Simulation summary

Task: estimate the r2SCAN result for WRu2Co in Pmm2, orthorhombic.
Answer: volumetric mass density 13.99 g cm⁻³, avg. NN distance rNN 2.614 Å, lattice parameter a 3.761 Å, unit-cell parameter b 3.762 Å, lattice parameter c 7.465 Å and mean bond length between the W site and its 12 nearest neighbours 2.653 Å

Q: What does PBEsol give for CoCuAuAgSn4 in Cm?
A: The volumetric mass density is 9.561 g cm⁻³, the avg. NN distance rNN is 2.581 Å, the lattice parameter a is 12.82 Å, the unit-cell parameter b is 4.107 Å, the lattice parameter c is 7.184 Å and the ∠(a, c) of the conventional cell is 124.0 deg.